First-principles data

At the HISS level, NpI3 (P63/m) (remark: not the ground state) shows a calculated bandgap energy of 3.2 eV.

According to HISS, the (100) surface of EuI2 (Pnma) (12.1 Å film) has a net spin moment of 2.3 Bohr magnetons per atom.

According to r2SCAN+SOC, CaMnIrO4 (P2/m) has a net spin moment of 0.6 Bohr magnetons per atom.

According to GGA-PBEsol, tetragonal Ta₈Zn (I4/mmm, No. 139) has an electronic density of states near the Fermi level (within about 0.4 eV) of 0.931 states/eV per atom.

According to r²SCAN, orthorhombic Hf₆Fe₅Ni (Immm, No. 71) has an E_f of -0.1 eV per atom.

At the optB86b-vdW level, a nanosheet of tetragonal VPO₅ (P4/nmm, No. 129) (2 layers) shows a CBM depth below vacuum of 6.2 eV.

At the HSE level, a silicon-for-arsenic substitution (Si_As) (4-fold site) in orthorhombic LaIrRhAs₂ (Cmme, No. 67) (1 in 12) shows an electronic density of states near the Fermi level (within about 0.4 eV) of 0.427 states/eV per atom.

According to PET-OMat-S (machine-learned potential), a cadmium-for-thallium substitution (Cd_Tl) in rhombohedral RbTlI₂ (R3m, No. 160) (1 in 7) has a substitution energy of 1.4 eV.

At the HSE level, trigonal SrCa₂N₂(112̄0) surface (P3̄m1, No. 164) (7.9 Å film) shows a calculated bandgap energy of 1.3 eV.

At the r²SCAN level, W substituting for In in L12 Pt3In (Pm-3m) (1 in 8) shows an electronic density of states near the Fermi level (within about 0.4 eV) of 0.549 states/eV per atom.

At the HSE level, η-Ti₃N₂(112̄0) surface (R3̄m, No. 166) (4.5 Å film) (remark: doubtful: it includes the strain energy of another functional's geometry) shows a surface energy γ of 2.8 J m-2.

According to LDA, substitutional hafnium (Hf_Zr) in face-centered cubic Zr (1 in 27) has an electronic density of states near the Fermi level (within about 0.4 eV) of 1.496 states/eV per atom.

According to mBEEF, a manganese-for-ruthenium substitution (Mn_Ru) in tetragonal Ru₂Ir₃Zn (P4/mmm, No. 123) (25% Mn) has an electronic density of states near the Fermi level (within about 0.4 eV) of 0.758 states/eV per atom, a spin polarisation in the vicinity of the Fermi level of 15.52 %, a cell spin magnetic moment of 1.859 μB and a largest on-site spin moment of 3.070 μB.

According to r2SCAN+rVV10, a tin-for-silicon substitution (Sn_Si) (site 3 of 4) in tetragonal ordered Ge₀.₂₅Si₀.₇₅ (P4̄m2, No. 115) (1 in 24) has a substitution energy of 0.5 eV.

According to HSE, a (100)-oriented film of Ta₅Ga₃ (about 10 Å thick, with In for the outermost Ga) has an electronic density of states near the Fermi level (within about 0.2 eV) of 0.570 states/eV per atom.

At the HSE level, orthorhombic InGaAlP₃(110) surface (Cmc2₁, No. 36) (11.6 Å film) shows a calculated bandgap energy of 2.3 eV.

At the SOGGA level, an aluminum-for-tin substitution (Al_Sn) in triclinic Sn₂GeTe₄ (P1̄, No. 2) (1 in 10) (remark: doubtful: it includes the strain energy of another functional's geometry) shows a substitution energy of -0.1 eV.

At the PET-MAD-S 1.6 (machine-learned potential) level, Cd4S3Te (Cm) shows an average volume per atom of 28 Å^3/atom.

At the SevenNet-l3i5 (machine-learned potential) level, monoclinic HgAlGa₃Sb₄Te (Pm, No. 6) shows an E_f of -0.1 eV per atom.

According to HSE, a neutral hafnium monovacancy (v_Hf) in trigonal HfNb₂V₃N₆ (P3m1, No. 156) (48-atom cell) has an electronic density of states near the Fermi level (within about 0.4 eV) of 0.231 states/eV per atom.

At the r²SCAN level, the (100) surface of Rh3CuGa4 (I4/mmm) (8.0 Å film) shows an electronic density of states near the Fermi level (within about 0.2 eV) of 0.345 states/eV per atom.

At the PET-OMat-S (machine-learned potential) level, a neutral manganese monovacancy (V_Mn) in tetragonal MnFe₄Co₂Ni (I4/mmm, No. 139) (32-atom cell, from the pure elements) shows a defect formation energy of 1.1 eV.

At the HSE06+D3 level, a nanosheet of 12H-CdI₂ (P3̄m1, No. 164) (3 layers) shows a CBM depth below vacuum of 3.7 eV.

At the r2SCAN+SOC level, trigonal TiTa₂Mo₆(112̄0) surface (P3̄1m, No. 162) (7.7 Å film) (remark: doubtful: it includes the strain energy of another functional's geometry) shows a surface energy γ of 3.1 J m-2.

At the r2SCAN-L level, PtAuAg10 (Cm) (remark: doubtful: it includes the strain energy of another functional's geometry) shows an alloy formation enthalpy from the Amm2 parent compounds AuAg₅ and PtAg₅ of -5.109 meV per atom.

According to rev-vdW-DF2, hexagonal Ca₂AgAuAs₂ (P6̄m2, No. 187) has an electronic density of states near the Fermi level (within about 0.2 eV) of 0.047 states/eV per atom.

According to HSE, a sodium-for-zirconium substitution (Na_Zr) (site 1 of 2) in rhombohedral Hf₃Zr₄TaN₈ (R3̄m, No. 166) (1 in 8) has an electronic density of states near the Fermi level (within about 0.4 eV) of 0.238 states/eV per atom.

According to r²SCAN, TaNbWMo3 (P21/m) has an electronic density of states near the Fermi level (within about 0.4 eV) of 0.496 states/eV per atom.

According to r²SCAN, tetragonal In₂AlNAs₂ (I4̄m2, No. 119) has an average volume per atom of 22 Å^3/atom.

According to PET-OMat-S (machine-learned potential), monoclinic Sr₂IrGa₂ (C2/m, No. 12) has an isotropic shear modulus μ (Hill approximation) of 15.63 GPa, a Hill-averaged Young's modulus of 41.35 GPa, a Poisson's ratio (Voigt–Reuss–Hill average) of 0.323, an isotropic aggregate V_P of 3.056 km/s, a transverse wave speed c_T in a polycrystalline solid of 1.563 km/s and a Debye temperature (elastic) of 175.2 K.

According to vdW-DF3-opt1, tetragonal Hf₂Zr₂TiN₅(110) surface (I4mm, No. 107) (9.0 Å film) has a WF of 2.7 eV.

At the PET-MAD-S 1.6 (machine-learned potential) level, a tin-for-aluminum substitution (Sn_Al) (next to 5 Al, 4 Ni, 4 Ru and 1 Ti) in tetragonal TiRu₂NiAl₂ (P4mm, No. 99) (1 in 8) shows a substitution energy of 1.3 eV.